A Ti atom (bonded to 4 N at 2.07 to 2.15 Å and 1 O at 2.14 Å; bonded to the added N; in the electrode's outer plane that the polarization points towards) at interstitial N (1.4 Å outside the electrode's outer plane that the polarization points towards) in a stack of orthorhombic Hf0.5Zr0.5O2 between TiN(111) electrodes was studied in LAK ΔSCF on r2SCAN geometries (remark: atoms' shifts narrowly missed their lab check; one small model of the interface; the stack's own moments are left out), where its core-level Ti 2p3/2 binding energy (from the Fermi level, calibrated to one measured line) equals 454.68 eV and its core-level Ti 2p binding-energy shift (relative to the mean line inside the electrode without the defect) equals -0.30 eV.
Within RPBE ΔSCF on r2SCAN+rVV10 geometries, a surface Ti atom (bonded to 3 N, and to O of the adsorbate; 0.7 Å above the adsorbate-free surface's top heavy atom) beside adsorbed atomic O on (111) surface of TiN with a full NH overlayer where the next nitrogen layer would lie (coverage 1.08 per nm²) (remark: its lab check passed, but had no case like this; an idealized termination; its calibration, in a metal, may not carry over; a bond of the surface opens) is found to have a core-level Ti 2p3/2 binding energy (from the Fermi level, calibrated to one measured line) of 455.06 eV.
Within LAK ΔSCF on r2SCAN geometries, a Ti atom (bonded to 5 N at 2.03 to 2.14 Å and 1 O at 2.21 Å; bonded to the added O; 4.2 Å into the electrode from the electrode's outer plane) at O on N's site (4.2 Å into the electrode from the electrode's outer plane) in a stack of metal-insulator-metal stack (amorphous Al2O3, TiN(001) electrodes) (remark: atoms' shifts narrowly missed their lab check; one small model of the interface; the stack has a lower, rebuilt form) is found to have a core-level Ti 2p3/2 binding energy (from the Fermi level, calibrated to one measured line) of 454.95 eV and a core-level Ti 2p binding-energy shift (relative to the mean line inside the electrode without the defect) of -0.10 eV.
Within PBEsol ΔSCF on r2SCAN+rVV10 geometries, a surface Ti atom (bonded to 8 Si, and to Si of the adsorbate; level with the adsorbate-free surface's top heavy atom; one of 2 alike) beside reacted SiCl2 (split into Si (on Si and Ti) and 2 × Cl (on Ti)) on clean C54 TiSi2(001) surface (coverage 0.64 per nm²) (remark: its lab check passed, but had no case like this; the thin slab distorts; the surface is metastable, as it has a lower form; its calibration, in a metal, may not carry over; other products may be lower) is found to have a core-level Ti 2p3/2 binding energy (from the Fermi level, calibrated to one measured line) of 453.86 eV.